With PET-MAD-S 1.6+D3(BJ) (machine-learned potential), we obtain for cubic perovskite CdCsF₃ a mean atomic volume of 17.7 Å3/atom. Calculations on MgO₆Zn₅ (Cm) ((001) biaxial strain, ε∥ = -3.6%, ε⊥ = 0) with PBE yield a CBM effective mass of 0.20 m_e. Calculations on CdMgO₃Zn (Cm) with LDA yield a calculated lowest direct bandgap of 0.661 eV. Calculations on r-BN (R3m) with rev-vdW-DF2 yield a lattice parameter along the a axis of 2.512 Å, a lattice constant c of 9.735 Å, a calculated density of 2.324 g/cc and an average nearest-neighbor distance ⟨dNN⟩ of 1.450 Å. Measurements on it find a = 2.504, c = 10.01 Å (r-BN) and a density of 2.25 g/cm³ (rhombohedral). With PBE+D3(BJ), we obtain for BeCl₂ (P3̄m1) a lattice parameter along the a axis of 3.232 Å, a calculated density of 2.549 g/cc, an average nearest-neighbor distance ⟨dNN⟩ of 2.249 Å, a d_min(Cl–first shell) of 2.249 Å and a distance from chlorine to the furthest atom in its first coordination sphere of 2.249 Å. When BeCl2 (α' (metastable, orthorhombic body-centred, SiS2 type), Ibam) is measured, the density is 1.899 g/cm³. With WC, we obtain for GaSb (Immm) (remark: doubtful: it includes the strain energy of another functional's geometry) an energy relative to zinc blende of 131.6 meV atom⁻¹. Calculations on PbSiSn₂ (R3m) with PBE yield a mean atomic volume of 34.3 Å3/atom. Calculations on MoSe₈W₃ (Imm2) (ε_biax = -2.25% in the (010) plane) with HSE06 yield a calculated bandgap energy of 1.39 eV. With PBEsol, we obtain for AuIn₄Pt (R3̄m) (ε_biax = +0.75% in the (0001) plane) an electronic DOS in a window of about ±0.2 eV centered on the Fermi energy of 0.350 states/eV per atom, an energy difference ΔE with respect to the unstrained lattice of 0.757 meV atom⁻¹ and a mean in-plane stress σ∥ (positive = tensile) of 0.830 GPa. With PBE+U, we obtain for O₄PtRb₃V (Cmcm) a largest single-site spin moment (m_max) of 1.780 μB. With PBEsol, we obtain for InGa4AlN6 (P3m1) (-3% uniaxial strain along [0001]) a mean atomic volume of 11.7 Å3/atom. Calculations on MgOS (R3m) (ε_biax = -0.8% in the (0001) plane) with vdW-DF yield a calculated bandgap energy of 0.00 eV.